First-principles data

compound & symmetry & system & method & remark & substitutional energy [eV] \\
\hline
Ge4Si & Cm & Al substituting for Ge (site 1 of 8), 1 in 24 & MACE-MPA-0 (machine-learned potential) & - & 0.26 \\
Mo3S4SeTe & Cm & P atom occupying a S lattice site (site 1 of 4), 1 out of 20 & r2SCAN+D3(BJ) & - & 1.70 \\
Al4GaInAs6 & P2 & Sb atom occupying an As lattice site (next to 4 Al), 1 out of 12 & DFT (LDA) & doubtful: it includes the strain energy of another functional's geometry & 0.78 \\
zinc tin trioxide & R3c & Sb atom occupying a Zn lattice site, 1 out of 8 & PBE+D3(BJ) & doubtful: it includes the strain energy of another functional's geometry & 2.48 \\
NaZnAs & P4/nmm & Cu substituting for Zn, 1 in 8 & DFT-PBEsol & - & 0.33 \\
TaHfTe4 & P2/m & I atom occupying a Te lattice site (next to 2 Hf and 1 Ta), 1 out of 16 & rev-vdW-DF2 & - & -0.38 \\
AlScN2 & P-3m1 & Ga atom occupying an Al lattice site (site 1 of 2), 1 out of 12 & MACE-MPA-0 (machine-learned potential) & - & 2.35 \\
rutile MnF2 & P42/mnm & Ni substituting for Mn, 1 in 8 & DFT-PBE & doubtful: it includes the strain energy of another functional's geometry & 2.21 \\
GeSi4C & P3m1 & Sb atom occupying a Ge lattice site, 1 out of 4 & PET-OMAD-S (machine-learned potential) & - & 0.70 \\
SbVS4 & P-6m2 & Hg atom occupying a Sb lattice site, 1 out of 4 & MACE-MPA-0 (machine-learned potential) & doubtful: it includes the strain energy of another functional's geometry & 1.51 \\
cubic boron monoarsenide & F-43m & S atom occupying an As lattice site, 1 out of 16 & DFT-PBEsol & doubtful & 1.16 \\
InScN2 & P4/mmm & Ge atom occupying a N lattice site (next to 2 In and 4 Sc), 1 out of 16 & DFT-PBE & doubtful: it includes the strain energy of another functional's geometry & 5.18 \\